First-principles data

Fe substituting for Ga in Hf4AuGaN2 (space group P-6m2) (1 in 4) was studied in v2-sregTM (remark: doubtful: the run may have ended in a false, metastable or unconverged electronic or spin state), where its density of states within about 0.4 eV of the Fermi level equals 0.486 states/eV per atom, its net spin moment of the cell equals 0.039 μB and its largest spin moment on one atom equals 0.044 μB.

Within PBEsol, the (001) surface of SrNi4P2 (strontium nickel phosphide) (space group No. 136) (8.7 Å film) is found to have a work function of 3.66 eV.